Calculated properties

[PBEsol] SSeTeZn₃ in Imm2, orthorhombic, (100) slab, 8.1 Å film: electron affinity = 3.7 eV
[r2SCAN] CdMgPb₂Se₆Sn₂ in C2, monoclinic: directionally averaged hole effective mass (harmonic mean) = 0.240 mₑ, mixing energy relative to PbSnCdSe₃ and PbSnMgSe₃ in the Imm2 structure = -0.661 meV per atom
[PBEsol] MoN₃Y in P2₁/m, monoclinic, (110) slab, 6.0 Å film: γ_surf = 0.9 J/m^2
[LDA] Ge₃O₄Zn in Pm, monoclinic: average electron effective mass = 0.63 mₑ